First-principles data

| Formula | Space group | System | Method | Result |
|---|---|---|---|---|
| Cs2SnBr4I2 | I4/mmm | (100) surface, 15.9 Å film | HISS | electron affinity χ 4.9 eV |
| (110) monoclinic CaNi2In2 surface | C2/m | 11.1 Å thick film | r2SCAN | surface energy σ 1.1 J m-2 |